Simulation summary

Formula, Symmetry, System, Functional, Remark, Result, lab value
Cd2S3Te2Zn3, "R3m, No. 160", "Cl_Te center (site 2 of 2), 1 in 8", r2SCAN, -, a-axis length 4.151 angstrom; c-axis length 51.04 angstrom; mean dopant–neighbour distance over the 4 closest atoms 2.691 angstrom; per-atom volume change ΔV/V_0 -0.001 %, -
zinc-blende aluminum antimonide (110) surface, -, 8.8 Å film, MS2, -, E_vac − E_VBM 5.16 eV, "ionisation energy 5.22 eV (single crystal, (110) face, 2e+17 carriers per cm³, 300 K, p-type, photoemission threshold)"
B2PSb, "P3m1, No. 156", -, PBEsol, -, computed bandgap 0.30 eV, -
BaPb3, R-3m, "(0001) surface, 22.6 Å film", PBE+D3(BJ), doubtful: it includes the strain energy of another functional's geometry, surface formation energy 0.63 J m-2, -